1. magnesia (MgO), B at the Mg position (B_Mg), charge state -1, B relaxed off-center: HSE06 distance from B to O (the nearest O among the neighbors of B and of its starting site) 1.37 Å, stretching force constant between B and O (the nearest O among the neighbors of B and of its starting site) 24.7 eV/Å², distance from B to O (the 2nd to 5th nearest O among the neighbors of B and of its starting site) 2.36 Å, stretching force constant between B and O (the 2nd to 5th nearest O among the neighbors of B and of its starting site) 1.2 eV/Å², distance from B to O (the 6th nearest O among the neighbors of B and of its starting site) 2.90 Å, stretching force constant between B and O (the 6th nearest O among the neighbors of B and of its starting site) 1.3 eV/Å²
2. IGZO (ZnInGaO4) (space group R3m), B at the In position (B_In), ordered model, charge state 0, off-center B after relaxation, akin to a vacancy–interstitial complex: r2SCAN distance from B to O (the 3 nearest O among the neighbors of B and of its starting site) 1.42 Å, stretching force constant between B and O (the 3 nearest O among the neighbors of B and of its starting site) 15.7 eV/Å², distance from B to O (the 4th to 6th nearest O among the neighbors of B and of its starting site) 3.00 Å, stretching force constant between B and O (the 4th to 6th nearest O among the neighbors of B and of its starting site) -0.9 eV/Å²
3. rutile stannic oxide (space group P42/mnm), B at the Sn position (B_Sn), q = -1, B displaced from the lattice site on relaxation, similar to a vacancy–interstitial complex: HSE06 distance from B to O (the 6th nearest O among the neighbors of B and of its starting site) 2.99 Å, stretching force constant between B and O (the 6th nearest O among the neighbors of B and of its starting site) -0.8 eV/Å²